Calculated properties

## Co7Mn (P4/mmm)
vdW-DF-C09 results
net spin moment: 1.25 μB per atom

## CdSSeSn, sheet, +1.6% in-plane biaxial strain
LDA results
remark: doubtful
conduction band minimum below the vacuum level: 4.04 eV